{"formula": "MgMnIn₄Se₃S₅", "sg": "#8", "xc": "GGA-PBEsol", "DOS near EF (about ±0.4 eV) [states/eV per atom]": 0.118, "degree of spin polarisation around EF [%]": 70.26, "maximum site-projected spin moment [Bohr magnetons]": 4.109, "excess enthalpy over a mechanical mixture of R3m MgMnIn₄S₈ and R3m MgMnIn₄Se₈ [meV/atom]": 11.99}
{"formula": "SrRuP2O8", "sg": "C2/m", "case": "N substituting for O (site 1 of 3), 3.12% N", "xc": "GGA-PBEsol", "DOS near EF (about ±0.4 eV) [states/eV per atom]": 0.239, "degree of spin polarisation around EF [%]": -50.89, "M_tot per cell [Bohr magnetons]": 6.972, "maximum site-projected spin moment [Bohr magnetons]": 1.167}
{"formula": "Mg2Rh", "sg": "P-62m", "case": "Li substituting for Mg (12-fold site), 1 in 18", "xc": "HSE06", "DOS near EF (about ±0.4 eV) [states/eV per atom]": 0.260}
{"formula": "ZrS", "sg": "#129", "case": "point defect Li(Zr), dopant: Li, 25%", "xc": "r²SCAN", "DOS near EF (about ±0.4 eV) [states/eV per atom]": 0.450}
{"formula": "La₅Ge₂Sb", "sg": "#69", "case": "point defect Pb(Ge) (site 2 of 2), 1 out of 8", "xc": "HISS", "DOS near EF (about ±0.4 eV) [states/eV per atom]": 0.929}
{"formula": "VPt3", "sg": "Pm-3m", "case": "Ir substituting for Pt, 1 in 24", "xc": "r²SCAN+D3(BJ)-ATM", "remark": "doubtful", "DOS near EF (about ±0.4 eV) [states/eV per atom]": 0.887, "degree of spin polarisation around EF [%]": 55.74, "M_tot per cell [Bohr magnetons]": 10.51, "maximum site-projected spin moment [Bohr magnetons]": 1.769}
{"formula": "BaPdRhGe₂", "sg": "#119", "xc": "r²SCAN", "DOS near EF (about ±0.4 eV) [states/eV per atom]": 0.581}
{"formula": "TaCrB4", "sg": "P6/mmm", "case": "Ti substituting for Cr, 1 in 4", "xc": "MS-B86bl", "DOS near EF (about ±0.4 eV) [states/eV per atom]": 0.267, "degree of spin polarisation around EF [%]": 8.76, "M_tot per cell [Bohr magnetons]": 5.982, "maximum site-projected spin moment [Bohr magnetons]": 2.070}
{"formula": "MnNiN₂", "sg": "#122", "case": "point defect Cu(Ni), 1 out of 8", "xc": "r²SCAN+rVV10", "DOS near EF (about ±0.4 eV) [states/eV per atom]": 0.669}
{"formula": "Fe5GaSn2", "sg": "Cmmm", "xc": "BEEF-vdW", "DOS near EF (about ±0.4 eV) [states/eV per atom]": 0.959, "degree of spin polarisation around EF [%]": -50.66, "maximum site-projected spin moment [Bohr magnetons]": 2.491}
{"formula": "Pd₆Cu₂Ge", "sg": "#189", "case": "point defect Oᵢ⁰, supercell of 27 atoms", "xc": "r²SCAN", "DOS near EF (about ±0.4 eV) [states/eV per atom]": 0.551}
{"formula": "Ti2WMoS8", "sg": "Pmm2", "case": "neutral S vacancy (next to 2 Ti and 1 W), 24-atom cell", "xc": "optB88-vdW", "DOS near EF (about ±0.4 eV) [states/eV per atom]": 0.462}